First-principles data

(110) tetragonal TaRu5Si4 surface in P4/mmm, no. 123, film 6.2 angstroms in thickness by DFT-PBEsol -> surface energy 2.26 J/m²
Pd4Te in P-421c, (101) surface, 7.9 Å film by DFT-PBEsol -> work function 4.48 eV